Computed values

Ca2Ta2NiPd11 (I4/mmm) by MACE-MPA-0 (machine-learned potential) => arithmetic mean of the Voigt and Reuss shear moduli 60.54 GPa, isotropic Young's modulus in the Voigt–Reuss–Hill (VRH) scheme 159.5 GPa, highest Γ-point phonon frequency of the simulation cell 240.1 1/cm, enthalpy of mixing ΔH_mix from the P4/mmm end members CaTaPd6 and CaTaNi6 36.91 meV per atom, Poisson's ratio from the Hill-averaged bulk and shear moduli 0.317, longitudinal sound speed in the polycrystalline material 4.624 km s⁻¹
PdSe (R3m), (11-20) surface, 5.3 Å film by DFT-r2SCAN => WF 5.28 eV
PdIn (Pm-3m), Y(In) defect, sublattice concentration 1/16 by DFT-PBEsol => DOS within ~0.4 eV of E_F 0.352 states/eV per atom
Cu5Ge (C2/m) by DFT-r2SCAN => a-axis lattice constant 8.097 angstrom, unit-cell parameter b 3.686 angstrom, cell length c 5.123 angstrom, calculated density 8.981 g cm⁻³, mean nearest-neighbour distance 2.518 angstrom, angle β between the conventional lattice vectors a and c 109.3 deg
MnIr3 (Pm-3m), (111) surface plane, thickness t = 4.4 Å by BEEF-vdW => WF 5.13 eV
Mo8Ru (I4/mmm), (110) surface plane, thickness t = 6.6 Å by DFT-PBEsol => surface formation energy 3.25 J/m²
ordered Cd0.4Zn0.6O (Imm2), Cu(Zn) defect (site 1 of 2), sublattice concentration 1/9 by DFT-HSE06 => ΔE_sub 2.29 eV
Sr2Rh2Ga3 (C2/m), Cu(Rh) defect, sublattice concentration 1/8 by DFT (LDA) (remark: doubtful: the cells may differ in a second way, such as a distortion that only some of them made, so their differences needn't come from the stated change) => DOS within ~0.4 eV of E_F 0.444 states/eV per atom
GaBSi4P2 (I-4) by DFT-HSE06 => ΔH_f -0.06 eV per atom
Ca4PdAu2Ag (R-3m), neutral Au vacancy, 32-atom cell by DFT-HSE06 => DOS within ~0.4 eV of E_F 0.470 states/eV per atom
La2ScGe2, (100) slab, approximately 8 Å thick, indexed in the ordered unit cell, with Ce on the outermost La sites by DFT-PBEsol => mean nearest-neighbour distance 2.830 angstrom, vertical height h between the lowest and highest atoms 6.120 angstrom, distance from a substituted site to the nearest host atom in the film 3.012 angstrom
ordered Cd0.6Zn0.4S0.8Te0.2 (Imm2) by DFT-HSE06 => calculated largest energy gap near the Fermi level 1.255 eV, calculated occupied-unoccupied gap 1.255 eV
RhAg3Zn4 (P4/mmm), (110) surface plane, thickness t = 10.8 Å by DFT-r2SCAN => surface formation energy 1.22 J/m²
Fe5Ni4 (I4/mmm), Mn(Fe) defect (next to 4 Fe and 8 Ni), sublattice concentration 1/15 by PET-OMat-S (machine-learned potential) => ΔE_sub 0.19 eV
BaPdSn3 (I4mm), (100) surface, 4.9 Å film by DFT-r2SCAN => mean nearest-neighbour distance 2.869 angstrom, film thickness measured between the outermost atomic centers 3.236 angstrom, shortest interatomic distance d_min 2.636 angstrom
HfPo (Fm-3m), (001) surface, 8.9 Å film by PET-MAD-S 1.6 (machine-learned potential) => surface formation energy 0.12 J/m²